Calculated properties

compound  space group  system  method  result
HfZrTi2O8  C2/m  -0.75% uniaxial strain along [001]  GLLB-SC  theoretical direct band gap 4.228 eV
Pd  Im-3m  -  LDA (VWN)  electronic DOS in a window of about ±0.2 eV centered on the Fermi energy 1.343 states/eV per atom; average electron speed at the Fermi level 4.590 10⁵ m/s
CdZnTe2  P-4m2  -3% biaxial strain in the (001) plane, other dimensions held  bond-order (force field)  strain energy 17.04 meV per atom; mean in-plane stress (negative in compression) -3.191 GPa
TiTaAl2  Cmmm  -  DFT (PBEsol)  volume 16.0 Å³/atom